Calculated properties

compound; space group; theory; N(EF) [per eV per atom]
Sr2La3Si7 (strontium lanthanum silicide); P-62m; DFT-r2SCAN; 0.37
Ti-Mn-Rh compound Ti3Mn2Rh; P4/mmm; DFT-r2SCAN; 0.45
La3V2N6 (lanthanum vanadium nitride); I4/mmm; DFT-r2SCAN; 0.25
Rh2SiAs; Pmc21; DFT-r2SCAN; 0.15
Ba-Ca-Mg compound Ba3Ca12Mg; P4/mmm; DFT-r2SCAN; 1.11
Mn4Ge2CN; P-3m1; DFT-r2SCAN; 0.39
Ba-Al-Sn compound BaAlSn3; I4mm; DFT-r2SCAN; 0.35
K3Pb2NpSe6 (potassium lead neptunium selenide); C2/m; r2SCAN+rVV10; 0.31
La-Pt-Zn-Al compound La2Pt4Zn3Al; P-4m2; DFT-r2SCAN; 0.46
Nb-Ni-Ga compound NbNi6Ga; P4/mmm; DFT-r2SCAN; 0.18
Ba-Mg-Zn compound Ba3Mg7Zn2; R-3m; DFT-r2SCAN; 0.70
Y2Cu4Ga3Ge (yttrium copper gallium germanide); P-4m2; DFT-r2SCAN; 0.40